Simulation summary

## rutile TiO2 in P42/mnm, Cl on O's site
HSE06 results
nearest-neighbour Cl–Ti distance, charge state +1: 2.31 Å
Cl displacement from the ideal lattice site, charge state +1: 0.20 Å
nearest-neighbour Cl–Ti distance, charge state 0: 2.30 Å
Cl displacement from the ideal lattice site, charge state 0: 0.15 Å

## tetragonal BaTiO$_3$, Cl$_{i}$
DD-RSH-CAM results
remark: the perfect host is probably unstable at 0 K; the guest may have taken a host atom's site
nearest-neighbour Cl–Ti distance, charge state +1: 2.37 Å
nearest-neighbour Cl–Ti distance, charge state -1: 2.42 Å